Q: What does SCAN give for Nb4GaC2P (space group P-6m2, hexagonal)?
A: The V/N is 14.1 Å^3/atom.

Task: estimate the PET-OMat-S (machine-learned potential) result for TiSiC2 (space group P-4m2) (at 5 GPa).
Answer: V/N 11.6 Å^3/atom

Task: estimate the r2SCAN+rVV10 result for TiVCo2As2 (space group P-4m2).
Answer: V/N 14.0 Å^3/atom

Task: estimate the DFT (LDA) result for ScInS2 (space group P6_3/mmc, hexagonal).
Answer: V/N 20.7 Å^3/atom

Q: What does hybrid DFT (HSE06) give for VRu2Cd (space group Fm-3m) (at 10 GPa)?
A: The V/N is 13.9 Å^3/atom.

Q: What does r2SCAN+SOC give for NbTi3N4 (space group Pmmm, orthorhombic)?
A: The V/N is 9.8 Å^3/atom.

Q: What does DFT (r2SCAN) give for WMn2Ga (space group Fm-3m, cubic)?
A: The V/N is 14.2 Å^3/atom.

Task: estimate the MACE-MPA-0 (machine-learned potential) result for La2CrCoO6 (space group R-3, rhombohedral).
Answer: V/N 12.1 Å^3/atom

Q: What does DFT (PBEsol) give for Ti3Ir2Pd (space group P4/mmm, tetragonal)?
A: The V/N is 14.8 Å^3/atom.

Q: What does DFT (PBEsol) give for BaLaCuO4 (space group I4mm, tetragonal) (+1% biaxial strain parallel to (001))?
A: The V/N is 13.8 Å^3/atom.

Task: estimate the DFT (r2SCAN) result for Ba2LaTaS6 (space group R-3, rhombohedral).
Answer: V/N 27.2 Å^3/atom

Q: What does DFT (r2SCAN) give for KMg4SbBi2 (space group P4/mmm, tetragonal) (uniaxial strain ∥ [001]: +1.6%)?
A: The V/N is 31.8 Å^3/atom.

Task: estimate the DFT (r2SCAN) result for ZrAgZn4 (space group F-43m, cubic).
Answer: V/N 15.9 Å^3/atom

Task: estimate the GFN1-xTB (tight binding) result for GaAlAs2 (space group R-3m).
Answer: V/N 18.0 Å^3/atom

Q: What does mBEEF give for In2GaP3 (space group I-4m2, tetragonal)?
A: The V/N is 23.9 Å^3/atom.

Task: estimate the DFT (r2SCAN) result for Cs2H2FCl3 (space group Fmm2).
Answer: V/N 28.1 Å^3/atom